1. zinc-blende ZnPo, neutral point defect F_i, Zn-rich case, periodic cell with 32 atoms: r2SCAN-L (remark: doubtful: it includes the strain energy of another functional's geometry) defect formation enthalpy ΔHf -2.14 eV
2. Cs2RbAlCl6 (Fm-3m), neutral Cl interstitial, 30-atom cell, from the pure elements: LDA (remark: doubtful: it includes the strain energy of another functional's geometry) defect formation enthalpy ΔHf 0.13 eV
3. TaW2MoSi8 (C2/m), neutral point defect Ta_W, 36-atom supercell, elemental reference states: PBEsol defect formation enthalpy ΔHf -0.13 eV
4. SnGe5 (Pmm2), neutral point defect Ge_Sn, Sn-rich case, periodic cell with 24 atoms: PBEsol defect formation enthalpy ΔHf -0.15 eV
5. Sr2Ni4SnSb3 (P-4m2), neutral Sn-on-Ni antisite (site 1 of 3), 30-atom cell, from the pure elements: r2SCAN-L (remark: doubtful: it includes the strain energy of another functional's geometry) defect formation enthalpy ΔHf 1.59 eV
6. Ba3YSb3 (C2/c), neutral Sb vacancy (next to 2 Y), 28-atom cell, from the pure elements: r²SCAN defect formation enthalpy ΔHf 3.90 eV
7. Co2Pd3Ni3 (Cm), neutral point defect Ni_Pd (next to 4 Co, 5 Ni and 3 Pd), 24-atom supercell, elemental reference states: r²SCAN defect formation enthalpy ΔHf 0.03 eV
8. Ru2NiCu (P2/m), neutral point defect Ni_Cu, 32-atom supercell, elemental reference states: PBEsol defect formation enthalpy ΔHf -0.37 eV
9. IrCu7 (Fm-3m), neutral point defect C_i, Cu-rich case, periodic cell with 32 atoms: SOGGA (remark: doubtful: it includes the strain energy of another functional's geometry) defect formation enthalpy ΔHf 1.40 eV
10. In5Ga3Se4S4 (P3m1), neutral point defect v_Ga (site 2 of 3), 48-atom supercell, elemental reference states: LDA (remark: doubtful: it includes the strain energy of another functional's geometry) defect formation enthalpy ΔHf 3.17 eV
11. TaMoCo4 (C2/m), neutral point defect Co_Mo, 36-atom supercell, elemental reference states: r2SCAN+rVV10 (remark: doubtful: it includes the strain energy of another functional's geometry) defect formation enthalpy ΔHf 0.46 eV
12. LaY4Al5 (P4/mmm), neutral point defect Y_Al (14-fold site), 40-atom supercell, elemental reference states: MACE-MPA-0 (machine-learned potential) defect formation enthalpy ΔHf 1.60 eV
13. TaCo7 (Fm-3m), neutral Co-on-Ta antisite, 32-atom cell, Ta-rich: SevenNet-l3i5 (machine-learned potential) defect formation enthalpy ΔHf 0.16 eV
14. GeO2 (Ima2), neutral point defect v_O (site 2 of 3), Ge-rich case, periodic cell with 36 atoms: LDA (remark: doubtful: it includes the strain energy of another functional's geometry) defect formation enthalpy ΔHf 0.80 eV
15. SnGeSe2 (Cm), neutral point defect v_Sn (site 2 of 4), 48-atom supercell, elemental reference states: PET-MAD-S 1.6 (machine-learned potential) (remark: doubtful: the cells may differ in a second way, such as a distortion that only some of them made, so their differences needn't come from the stated change) defect formation enthalpy ΔHf 0.19 eV
16. Li2SrAsH (Cmcm), neutral point defect v_Sr, 40-atom supercell, elemental reference states: MS-B86bl (remark: doubtful: it includes the strain energy of another functional's geometry) defect formation enthalpy ΔHf 3.37 eV